1. LaFeGa6 (P4/mmm): DFT (r2SCAN) density 6.88 g/cm³, energy above competing phases 16 meV/atom, cohesive energy 3.58 eV/atom, states at Fermi level 0.34 per eV per atom
2. GaNb₃N₆ (#36): DFT (r2SCAN) density 6.69 g/cm³, energy above competing phases 131 meV/atom, cohesive energy 5.95 eV/atom
3. CuTiO₂ (#2): r²SCAN+U density 5.20 g/cm³, energy above competing phases 149 meV/atom
4. Rh2Pd3Bi4 (Pmm2): r²SCAN+rVV10 density 12.30 g/cm³, energy above competing phases 10 meV/atom, cohesive energy 4.15 eV/atom, states at Fermi level 0.52 per eV per atom
5. Ni₇B (#62): DFT (r2SCAN) density 8.82 g/cm³, energy above competing phases 65 meV/atom, cohesive energy 4.90 eV/atom, states at Fermi level 1.10 per eV per atom
6. Li3MgBiTe (R3m): r²SCAN+rVV10 density 4.33 g/cm³, energy above competing phases 20 meV/atom, cohesive energy 2.79 eV/atom
7. TiWO₅ (#19): r²SCAN+rVV10 density 6.62 g/cm³, energy above competing phases 22 meV/atom, cohesive energy 6.70 eV/atom
8. BaCo2GeO6 (P-1), no spin: r²SCAN+U density 5.40 g/cm³
9. Y₃NiHfN₅ (#160): DFT (r2SCAN) density 6.69 g/cm³, energy above competing phases 143 meV/atom, cohesive energy 6.21 eV/atom
10. SiP2O7 (R-3): DFT (r2SCAN) density 2.89 g/cm³, energy above competing phases 7 meV/atom, cohesive energy 5.63 eV/atom [expt.: SiP2O7 (AIII, monoclinic, P21/c): density 3.046 g/cm³ (single crystal, X-ray density, X-ray diffraction)]
11. Ca₃Ru (#166): DFT (r2SCAN) density 2.54 g/cm³, energy above competing phases 64 meV/atom, cohesive energy 3.07 eV/atom, states at Fermi level 0.54 per eV per atom
12. SmBiMoO₅ (#83): r²SCAN+rVV10 density 7.88 g/cm³, energy above competing phases 186 meV/atom
13. Co₂Rh₄Be₃Al₂ (#107): DFT (r2SCAN) density 8.09 g/cm³, energy above competing phases 37 meV/atom, cohesive energy 5.21 eV/atom, states at Fermi level 0.30 per eV per atom
14. Sc10Ti13N27 (C2/m): DFT (r2SCAN) density 4.41 g/cm³, energy above competing phases 92 meV/atom, cohesive energy 6.42 eV/atom, states at Fermi level 0.12 per eV per atom
15. LiMn4Ir2Pt4Cu (P4/mmm): DFT (r2SCAN) density 14.44 g/cm³, energy above competing phases 183 meV/atom, cohesive energy 5.00 eV/atom, states at Fermi level 0.54 per eV per atom
16. Nb (#223): DFT (r2SCAN) density 8.34 g/cm³, cohesive energy 6.33 eV/atom, states at Fermi level 1.29 per eV per atom [expt.: Nb (Im-3m): density 8.57 g/cm³ (at STP), cohesive energy 720.7 kJ/mol]
17. Mg₃W₅Ag₂ (#129): DFT (r2SCAN) density 11.63 g/cm³, energy above competing phases 35 meV/atom, cohesive energy 5.13 eV/atom, states at Fermi level 0.34 per eV per atom
18. Bi2Sb (P-3m1): r²SCAN+rVV10 density 8.80 g/cm³, energy above competing phases 11 meV/atom, cohesive energy 2.63 eV/atom, states at Fermi level 0.07 per eV per atom [expt.: Bi2Sb (R-3m): density 8.886 g/cm³ (287.15 K, specific gravity of Bi-Sb alloy)]
19. GeN (P21/m): DFT (r2SCAN) density 5.29 g/cm³, energy above competing phases 70 meV/atom, cohesive energy 4.41 eV/atom, states at Fermi level 0.04 per eV per atom
20. orthorhombic Pd₂Sn: DFT (r2SCAN) density 10.92 g/cm³, energy above competing phases -12 meV/atom, cohesive energy 4.35 eV/atom, states at Fermi level 0.36 per eV per atom [expt.: density 11.08 g/cm³ (paolovite, calculated from cell, X-ray)]
21. Cu₂Al₂O₅ (#13): DFT (r2SCAN) density 4.41 g/cm³, energy above competing phases 149 meV/atom, cohesive energy 5.27 eV/atom
22. FeBi (P-1): r²SCAN+rVV10 density 9.23 g/cm³, energy above competing phases 68 meV/atom, cohesive energy 3.67 eV/atom, states at Fermi level 0.47 per eV per atom
23. Hf₃O₅ (#11): DFT (r2SCAN) density 10.38 g/cm³, cohesive energy 7.67 eV/atom, states at Fermi level 0.072 per eV per atom
24. (H₃O)LiSO₄ (#33): DFT (r2SCAN) density 2.05 g/cm³, energy above competing phases 10 meV/atom, cohesive energy 4.03 eV/atom
25. Ca₅CAs₂ (#189): DFT (r2SCAN) density 2.72 g/cm³, energy above competing phases 117 meV/atom, cohesive energy 3.79 eV/atom, states at Fermi level 0.12 per eV per atom
26. Tl4TiO4 (P21/c): DFT (r2SCAN) density 7.19 g/cm³, energy above competing phases 4 meV/atom, cohesive energy 4.31 eV/atom
27. LiLa₂In₃ (#191): DFT (r2SCAN) density 6.25 g/cm³, energy above competing phases 21 meV/atom, cohesive energy 3.37 eV/atom, states at Fermi level 0.53 per eV per atom
28. CuCF₆ (#12): r²SCAN+rVV10 density 3.04 g/cm³, energy above competing phases 69 meV/atom, cohesive energy 4.04 eV/atom
29. HfSn₃ (#65): DFT (r2SCAN) density 8.55 g/cm³, energy above competing phases 53 meV/atom, cohesive energy 4.18 eV/atom, states at Fermi level 0.38 per eV per atom
30. WMoN4 (Pmmn): DFT (r2SCAN) density 9.81 g/cm³, cohesive energy 5.85 eV/atom
31. Sc₂MnAlBi (#26): r²SCAN+rVV10 density 6.00 g/cm³, energy above competing phases 322 meV/atom, cohesive energy 3.91 eV/atom, states at Fermi level 0.67 per eV per atom
32. TiAu₆ (#148): DFT (r2SCAN) density 17.01 g/cm³, energy above competing phases 16 meV/atom, cohesive energy 3.80 eV/atom, states at Fermi level 0.38 per eV per atom